First-principles data

Ca2FeN2 (space group C2/m) was studied in r2SCAN (remark: not the ground state; doubtful: the average over energy may be far from the value at the Fermi level itself, and can even change the other way), where its density of states within about 0.2 eV of the Fermi level equals 0.202 states/eV per atom.
Within r2SCAN, Ti2TaCo (space group I4/mmm) is found to have a density of states within about 0.2 eV of the Fermi level of 0.856 states/eV per atom.
Within AM05, Sr2Pd3ZnGa4 (space group P-4m2) (on the lattice of Sr2Au3ZnGa4) is found to have a density of states within about 0.2 eV of the Fermi level of 0.550 states/eV per atom.
Within r2SCAN, Ir2AgCuAl6 (space group P3m1) (on the lattice of Ni2AgCuAl6) is found to have a density of states within about 0.2 eV of the Fermi level of 0.238 states/eV per atom.